Simulation summary

- Ga2CaSe4 (No. 111): GGA-PBEsol (remark: doubtful) directionally averaged hole effective mass (harmonic mean) 1.119 m0
- ZnLiH3 (No. 167): r²SCAN average high-frequency dielectric constant 4.101, n_avg (long-wavelength limit, mean over directions) 2.025, Δn (ne − no) -0.078
- Ruddlesden-Popper SnBa2O4: HSE calculated direct gap Eg,dir 4.695 eV
- Au3AgBa4Sb4 (No. 5): r²SCAN N(E) within ~0.4 eV of EF 0.175 states/eV per atom, energy of mixing ΔE_mix (reference states: BaAgSb and BaAuSb, both in space group I41md) 1.343 meV atom⁻¹
- NaYO2 (No. 166), lattice parameters set to YCuO2 values: r2SCAN+D3(BJ)-ATM (remark: without LO-TO splitting) highest-frequency Γ mode without LO–TO splitting 769 cm-1
- Sn3Se4TeS (No. 8): r2SCAN+rVV10+SOC calculated energy gap 0.53 eV
- ThAgLiRb2O4 (No. 8): r²SCAN maximum zone-centre vibrational frequency of the computational cell 610.7 cm-1
- Au (No. 166): HSE N(E) within ~0.2 eV of EF 0.250 states/eV per atom, average vF 15.07 10⁵ m/s
- MgLi2SnSe3Te (Cm): PET-OMat-S (machine-learned potential) Hill-averaged shear modulus GH 12.92 GPa, Young's modulus (Voigt–Reuss–Hill average) 33.87 GPa, νH 0.310, longitudinal wave velocity of the polycrystalline aggregate 3.476 km s⁻¹, transverse acoustic velocity vT in polycrystalline form 1.823 km s⁻¹, Debye temperature ΘD from the average sound velocity 200.3 K
- In2La2TeSe3 (No. 6): r²SCAN (remark: without LO-TO splitting) highest-frequency Γ mode without LO–TO splitting 184 cm-1
- Al2In2S2TeSe (No. 6): GGA-PBEsol E_f -0.52 eV/atom
- Pb3Sn3S4Se2 (P3m1): r²SCAN E_f -0.55 eV/atom
- AlTlZnSe3Te (No. 1): evGW@r2SCAN calculated energy gap 1.67 eV
- Mg2CaSbAs (No. 156): PET-OMAD-S (machine-learned potential) c44 34.24 GPa, νH 0.227, longitudinal wave velocity of the polycrystalline aggregate 4.757 km s⁻¹, transverse acoustic velocity vT in polycrystalline form 2.828 km s⁻¹, Debye temperature ΘD from the average sound velocity 317.7 K
- L12 Pt3Zr, (001)-plane biaxial strain: +0.75%: MACE-MPA-0 (machine-learned potential) frequency of the lowest Γ-point optical mode (negative values denote imaginary frequencies) 106.0 cm-1
- Zn2Cu2Ca (No. 139): GGA-PBEsol (remark: without LO-TO splitting) highest-frequency Γ mode without LO–TO splitting 226 cm-1